r2SCAN gives Sn4Ge4TeSSe6 [Pm] a volumetric mass density of 5.504 g cm⁻³, an average nearest-neighbor distance of 2.687 Å, a lattice parameter a of 7.690 Å, a lattice parameter b of 4.078 Å, a lattice parameter c of 13.85 Å and a lattice angle β of the conventional cell of 103.7 degrees.

r2SCAN gives Bi1 S2 Sc4 Te1 [Pmmm] a volumetric mass density of 5.362 g cm⁻³, an average nearest-neighbor distance of 2.812 Å, a lattice parameter a of 3.989 Å, a lattice parameter b of 5.647 Å, a lattice parameter c of 7.980 Å and an average nearest-neighbor distance around S (CN = 6) of 2.822 Å.

HSE06 predicts that Ba3LaRuZnO8 [Amm2] has a volumetric mass density of 6.604 g cm⁻³, an average nearest-neighbor distance of 2.149 Å, a lattice parameter a of 5.624 Å, a lattice parameter b of 5.649 Å, a lattice parameter c of 13.38 Å and a mean nearest-neighbour (NN) separation for barium of 2.688 Å.

r2SCAN gives Ag1 Ca4 Cu1 P4 Pd2 [Imm2] a volumetric mass density of 4.662 g cm⁻³, an average nearest-neighbor distance of 2.586 Å, a lattice parameter a of 4.094 Å, a lattice parameter b of 16.35 Å, a lattice parameter c of 7.112 Å and an average nearest-neighbor distance around Cu (CN = 3) of 2.288 Å.

HSE06 gives Cd4 S5 Se3 Sn2 [Pm] a volumetric mass density of 4.538 g cm⁻³, an average nearest-neighbor distance of 2.472 Å, a lattice parameter a of 6.873 Å, a lattice parameter b of 8.603 Å, a lattice parameter c of 6.933 Å and a lattice angle β of the conventional cell of 104.6 degrees.

r2SCAN predicts that Al3 B1 Ga1 P5 [Cm] has a volumetric mass density of 2.840 g cm⁻³, an average nearest-neighbor distance of 2.214 Å, a lattice parameter a of 19.49 Å, a lattice parameter b of 3.716 Å, a lattice parameter c of 5.307 Å and a lattice angle β of the conventional cell of 105.7 degrees.

HSE06 predicts that Zn3CdGe4N8 [P1] has a volumetric mass density of 6.250 g cm⁻³, an average nearest-neighbor distance of 1.908 Å, a lattice parameter a of 5.245 Å, a lattice parameter b of 5.500 Å, a lattice parameter c of 6.551 Å and an average nearest-neighbor distance around Zn (CN = 4) of 2.068 Å.

HSE06 gives As4 Mg1 [P2_1/c] a volumetric mass density of 4.624 g cm⁻³, an average nearest-neighbor distance of 2.474 Å, a lattice parameter a of 5.368 Å, a lattice parameter b of 5.455 Å, a lattice parameter c of 8.032 Å and a lattice angle β of the conventional cell of 98.37 degrees. As measured, As4 Mg1 (P41212) has a density of 4.62 g/cm³.

r2SCAN gives Cu1 Hf2 Pt1 Zr2 [Pm] a volumetric mass density of 11.44 g cm⁻³, an average nearest-neighbor distance of 2.857 Å, an average nearest-neighbor distance around Hf (CN = 13) of 3.095 Å and an average nearest-neighbor distance around Zr (CN = 13) of 3.095 Å.

r2SCAN gives Mg4 S1 Se3 Te1 Zn1 [P1] a volumetric mass density of 3.573 g cm⁻³, an average nearest-neighbor distance of 2.491 Å, a lattice parameter a of 5.922 Å, a lattice parameter b of 7.235 Å, a lattice parameter c of 7.263 Å and an average nearest-neighbor distance around Se (CN = 4) of 2.552 Å.

r2SCAN gives Pb5 Ru1 Sn3 [Amm2] a volumetric mass density of 9.994 g cm⁻³, an average nearest-neighbor distance of 2.931 Å, a lattice parameter a of 4.304 Å, a lattice parameter b of 13.82 Å, a lattice parameter c of 8.345 Å and a mean nearest-neighbour (NN) separation for tin of 2.979 Å.

PBEsol predicts that Fe3Ni2Cu [C2] has a volumetric mass density of 8.809 g cm⁻³, an average nearest-neighbor distance of 2.448 Å, a lattice parameter a of 4.327 Å, a lattice parameter b of 7.466 Å, a lattice parameter c of 4.370 Å and a lattice angle β of the conventional cell of 111.5 degrees.